Computed values

[RPBE on rescaled rev-vdW-DF2 geometries] Pt-substituted Rh(110) (one host atom replaced in the top layer) (remark: the same calculation in rev-vdW-DF2 missed its lab check on pure metals; run without spin, though it may be magnetic): formation energy of substitutional Pt on the Rh site (referenced to the elemental solids) = -0.36 eV, energy change on moving the impurity to this site from an equivalent site 5.2 Å below the surface = -0.31 eV
[r2SCAN+rVV10 on rescaled rev-vdW-DF2 geometries] substitutional H impurity at a lattice site 2.1 Å beneath the (111) surface of Cu, H sits at the side of the vacancy, whose formation is included (remark: the same calculation in rev-vdW-DF2 missed its lab check on pure metals; metastable, as the impurity lies lower away from the site): substitution energy (H taken from gaseous ½ H2, Cu returned to solid Cu) = 1.21 eV, energy change on moving the impurity to this site from an equivalent site 4.1 Å below the surface = -0.12 eV
[rev-vdW-DF2] substitutional F impurity at a lattice site 4.5 Å beneath the (111) surface of Pd (remark: this method missed its lab check on pure metals): ΔE for host + HF(g) → host with F replacing one Pd + ½ H2(g) + Pd(s) = 2.70 eV
[RPBE on rescaled rev-vdW-DF2 geometries] Cl in place of one Si atom in the top plane of the Si-terminated hexagonal MoSi2(10-11) surface, Cl does not stay on-site when relaxed (remark: the same calculation in rev-vdW-DF2 missed its lab check on pure metals; metastable, as the impurity lies lower away from the site): ΔE for host + HCl(g) → host with Cl replacing one Si + ½ H2(g) + Si(s) = 0.07 eV, energy change on moving the impurity to this site from an equivalent site 4.5 Å below the surface = -4.73 eV
[r2SCAN+rVV10 on rescaled rev-vdW-DF2 geometries] C_Co in CoSi(100) (Co/Si-terminated, site depth 0.1 Å), C does not stay on-site when relaxed (remark: the same calculation in rev-vdW-DF2 missed its lab check on pure metals; the slab may have a lower magnetic state; the clean slab may be magnetic): substitution energy with C referenced to gas-phase CH4 minus 2 H2 and Co to ferromagnetic bulk Co = 3.56 eV
[r2SCAN+rVV10 on rescaled rev-vdW-DF2 geometries] As in place of one Ni atom 2.1 Å below the Al/Ni-terminated NiAl(110) surface (remark: the same calculation in rev-vdW-DF2 missed its lab check on pure metals; metastable, as a structure with a displaced host atom lies lower): substitutional formation energy E_f (μ_As from gaseous AsH3 minus 3/2 H2, μ_Ni from ferromagnetic solid Ni) = 1.54 eV, energy change on moving the impurity to this site from an equivalent site 4.2 Å below the surface = -0.71 eV
[r2SCAN+rVV10 on rescaled rev-vdW-DF2 geometries] substitutional Ge on the Ni site 0.7 Å below the Ni-terminated δ-Ni2Si(100) surface, axis convention b < a < c, Ge relaxes away from the substitutional site (remark: the same calculation in rev-vdW-DF2 missed its lab check on pure metals; the clean slab may be magnetic): Ge-on-Ni substitutional formation energy E_form with chemical potentials from the elemental solids (Ni ferromagnetic) = 0.14 eV
[RPBE on rescaled rev-vdW-DF2 geometries] I in place of one Si atom 2.6 Å below the Si-terminated MnP-type RhSi(011) surface, axes b < a < c (remark: the same calculation in rev-vdW-DF2 missed its lab check on pure metals): ΔE for host + HI(g) → host with I replacing one Si + ½ H2(g) + Si(s) = 3.98 eV
[RPBE on r2SCAN geometries] W-site Ru in amorphous Ru46W28N26, sample mean, one value per site (remark: not checked against measurements; a learned potential made the glass; only 2 sites gave a value): substitutional energy with respect to bulk ruthenium and bulk tungsten = 0.83 eV
[r2SCAN+rVV10 on rescaled rev-vdW-DF2 geometries] As in place of one Ti atom 2.2 Å below the Ti(0001) surface (remark: the same calculation in rev-vdW-DF2 missed its lab check on pure metals; magnetic, but relaxed without spin): E_form(As_Ti) with respect to AsH3(g) − 3/2 H2(g) and solid Ti = -2.33 eV, energy change on moving the impurity to this site from an equivalent site 4.5 Å below the surface = 0.32 eV
[BEEF-vdW on rescaled rev-vdW-DF2 geometries] Si-terminated CoSi2(111) surface with one Si atom at 1.5 Å depth replaced by Nb (remark: the same calculation in rev-vdW-DF2 missed its lab check on pure metals; the thin clean slab is slightly more stable with its upper planes slid): formation energy of substitutional Nb on the Si site (referenced to the elemental solids) = 0.56 eV, energy change on moving the impurity to this site from an equivalent site 6.1 Å below the surface = 0.06 eV
[rev-vdW-DF2] As in place of one Ir atom 0.6 Å below the Si-terminated IrSi(011) surface, axes b < a < c, As relaxes off the site (remark: this method missed its lab check on pure metals): E_form(As_Ir) with respect to AsH3(g) − 3/2 H2(g) and solid Ir = -0.23 eV